Computed values

* regular Si–Si pair bond in the near-interface region of SiO2 on Si(001), 0.2 Å into the amorphous SiO2 from interface 2, total charge 0, reaction: Si-Si + HCl → Si-Cl + H-Si: r2SCAN meta-GGA (remark: one path at one site in one model; an end point may not be fully relaxed; the path dips below its end; not checked against measurements) total-energy change from initial to final state 1.78 eV
* a Si dangling bond (backed by three Si) near the interface of Al2O3 on Si(001), 0.9 Å into the Si from interface 1, the upper (001) face of Si against Al2O3, total charge 0, reaction: Si• + HF → Si-F + H: HISS (remark: one path at one site in one model; the start was held apart, and is no minimum; the released atom ends up bonded, not free; the path dips below its start; not checked against measurements) total-energy change from initial to final state 0.14 eV
* oxygen vacancy near the a-SiO2/a-InGaZnO4 interface (model 2), 0.5 Å into the amorphous InGaZnO4 from interface 2, total charge 0, reaction: among the atoms of the O vacancy + H2, a step that breaks In-Si, Zn-O and H-H and forms In-O, In-O, In-O, In-H, Zn-O, Zn-O and Si-H: HSE06 hybrid DFT (remark: one path at one site in one model; not checked against measurements) total-energy change from initial to final state -0.93 eV
* Si dangling bond (three C back bonds) near the interface of SiO2 with the polar faces of 4H-SiC, 0.8 Å into the 4H-SiC from interface 1, the Si face, (0001), of 4H-SiC against SiO2, total charge 0, reaction: Si• + HF → Si-F + H: HSE06 hybrid DFT (remark: one path at one site in one model; the released atom ends up bonded, not free; not checked against measurements) total-energy change from initial to final state -1.59 eV
* As DB with one Al, one Ga and one In back bond near the Al2O3/As-terminated In0.5Ga0.5As(001) interface, 1.1 Å into the In0.5Ga0.5As from interface 1, the upper As-terminated (001) face of In0.5Ga0.5As against Al2O3, total charge 0, reaction: among the atoms of As• + HF, a step that breaks F-H and forms As-H: HISS (remark: one path at one site in one model; not checked against measurements) total-energy change from initial to final state -0.81 eV
* three-coordinated Si dangling-bond site (all three neighbours Si) near the interface of HfO2/SiO2 on a Si(001) substrate, 0.4 Å into the Si from interface 1, the upper (001) face of Si against SiO2, total charge +1, reaction: Si-H + H on an anion → bare Si + H2: HSE06 hybrid DFT (remark: one path at one site in one model; the reactants have a lower arrangement; the products have a lower arrangement; this method missed its lab check) total-energy change from initial to final state 0.37 eV
* O vacancy near the interface of monoclinic HfO2(001) on amorphous SiO2, 1.5 Å into the monoclinic HfO2 from interface 1, total charge 0, reaction: the O vacancy + H2 → 2 H on its cations: r2SCAN meta-GGA (remark: one path at one site in one model; the H2 is bound to the site; the start was held apart, and is no minimum; not checked against measurements) total-energy change from initial to final state -1.38 eV
* two-Si-backed N dangling-bond trap near Si3N4 on polar-face GaN, 2.4 Å into the amorphous Si3N4 from interface 2, the N face, (000-1), of GaN against Si3N4, total charge 0, reaction: N-H + H′2 → N-H′ + HH′: HISS (remark: one path at one site in one model; an end point may not be fully relaxed; the path dips below its start; not checked against measurements) total-energy change from initial to final state 0.00 eV